Relaxed structures from a DFT study of the aqueous cleavage of the Si-O bond of Si(OSiH3)(OH)2-OSiH3 (a cluster model of SiO2) by H3PO4; 2 further explicit waters

They can include metastable forms and fragments. Learned potentials proposed many of the starting structures.

The reactants' complex (15 H, 10 O, 1 P and 3 Si atoms, singlet), relaxed in B3LYP-D4 in a continuum of water:
29
pbc="F F F"
O -0.557 -1.521 -1.704
Si -0.819 -1.138 -0.126
O -1.324 0.412 -0.193
O 0.52 -1.267 0.767
Si 2.16 -1.235 0.946
O -1.946 -2.118 0.488
Si -2.432 -3.143 1.689
O 0.694 0.139 -3.408
P 0.842 1.542 -2.695
O 1.413 2.539 -3.622
O -0.591 1.996 -2.2
O 1.676 1.211 -1.408
O 1.542 2.832 0.573
O -0.747 1.981 1.878
H -0.524 -2.453 -1.97
H -0.571 1.506 2.707
H 2.584 0.11 1.393
H 2.513 -2.235 1.979
H 2.817 -1.585 -0.334
H -3.166 -4.265 1.064
H -3.323 -2.409 2.617
H -1.248 -3.65 2.421
H 0.259 -0.555 -2.84
H -1.168 0.989 0.607
H -0.96 1.429 -1.462
H 0.727 2.601 1.079
H 1.625 1.886 -0.638
H 1.417 3.751 0.289
H -1.413 2.651 2.102

The products' complex (15 H, 10 O, 1 P and 3 Si atoms, singlet), relaxed in B3LYP-D4 in a continuum of water:
29
pbc="F F F"
O -0.772 -1.223 1.456
Si 0.39 -1.373 0.328
O 0.21 -2.789 -0.44
O 1.826 -1.227 1.037
Si 3.097 -0.273 1.493
O -3.013 -0.78 0.054
Si -3.724 -1.873 -0.975
O 0.233 -0.153 -0.786
P -0.305 1.333 -0.873
O 0.328 1.934 -2.156
O 0.342 2.111 0.324
O -1.789 1.372 -0.912
O -0.528 1.377 2.648
O 2.889 1.947 -2.352
H -1.694 -1.147 1.092
H 0.8 -3.036 -1.168
H 3.511 0.573 0.35
H 2.69 0.581 2.631
H 4.204 -1.169 1.89
H -3.933 -3.107 -0.186
H -2.841 -2.15 -2.136
H -5.026 -1.361 -1.47
H -1.385 1.766 2.883
H -2.653 0.068 -0.334
H -0.022 1.895 1.255
H 1.351 1.947 -2.216
H -0.717 0.434 2.456
H 3.283 1.473 -1.6
H 3.248 2.848 -2.293

An intermediate (15 H, 10 O, 1 P and 3 Si atoms, singlet), relaxed in B3LYP-D4 in a continuum of water:
29
pbc="F F F"
O 0.659 1.642 -0.203
Si -0.424 0.754 0.732
O -2.062 0.805 0.375
O 0.144 -0.432 1.734
Si 0.647 -1.995 1.625
O -0.52 1.948 1.958
Si -0.211 1.943 3.564
O -0.328 -0.55 -0.681
P -0.006 -0.626 -2.158
O 0.792 -1.891 -2.554
O 0.839 0.639 -2.55
O -1.275 -0.72 -3.038
O -3.25 0.457 -2.01
O 3.234 -2.082 -1.83
H 0.878 2.512 0.162
H -2.874 0.636 -1.106
H 1.02 -2.41 2.999
H 1.841 -2.118 0.755
H -0.425 -2.889 1.129
H -0.511 3.301 4.085
H 1.213 1.635 3.858
H -1.062 0.966 4.292
H -2.113 -0.213 -2.667
H 1.775 -1.942 -2.255
H 0.913 1.238 -1.737
H 3.285 -2.011 -0.862
H -3.414 1.329 -2.403
H -2.539 1.423 0.949
H 3.775 -1.347 -2.165

An intermediate (15 H, 10 O, 1 P and 3 Si atoms, singlet), relaxed in B3LYP-D4 in a continuum of water:
29
pbc="F F F"
O 0.676 -0.837 -1.076
Si 0.091 0.199 0.084
O -1.003 -0.381 1.189
O 0.377 1.813 -0.016
Si 1.557 2.858 0.486
O -1.403 0.606 -1.112
Si -1.77 2.155 -1.696
O 3.874 -0.408 1.852
P 2.635 -1.066 1.386
O 2.857 -1.827 0.007
O 1.438 -0.107 1.145
O 2.172 -2.14 2.441
O -0.321 -2.845 2.221
O -2.841 -1.397 -1.772
H 0.209 -0.915 -1.921
H -2.99 -1.461 -2.729
H 1.199 4.185 -0.065
H 1.6 2.926 1.965
H 2.877 2.439 -0.038
H -2.962 1.938 -2.547
H -2.106 3.058 -0.579
H -0.656 2.672 -2.511
H -1.94 -0.29 0.963
H 2.11 -1.645 -0.624
H 1.218 -2.476 2.338
H -0.476 -3.514 1.536
H -0.687 -2.006 1.852
H -3.729 -1.359 -1.38
H -2.005 -0.176 -1.4
